Within GGA-PBEsol, Ti5Co2 in C2/c (at 10 GPa) (remark: doubtful: the average over energy may be far from the value at the Fermi level itself, and can even change the other way) is found to have a density of states within about 0.4 eV of the Fermi energy of 1.067 states/eV per atom.
Within vdW-DF, monoclinic Nb4CoPt3Si4 in Pm (cell parameters taken from Nb4CoPt3Ge4) is found to have a density of states within about 0.4 eV of the Fermi energy of 0.622 states/eV per atom.
orthorhombic Pt5Al7 in Amm2 was studied in SG4, where its density of states within about 0.4 eV of the Fermi energy equals 0.335 states/eV per atom.
Within HSE06+D3(BJ), triclinic C12H12Br2Cl2AuN2 in P-1 (-1.2% strain applied along the [100] axis) is found to have a density of states within about 0.4 eV of the Fermi energy of 0.091 states/eV per atom.